First-principles data

formula	case	theory	remark	binding energy between defect and domain wall, Eb > 0 for attraction [eV]	magnitude of the energy change of the defect from one domain to the other [eV]
Y-for-Ga substitution at the (11-20) 180° domain wall of wurtzite-structure GaN	armchair inversion domain boundary, charge state 0, one defect per 114 Å² of wall area	LDA on r2SCAN+rVV10 geometries	not checked against measurements	0.144	0.000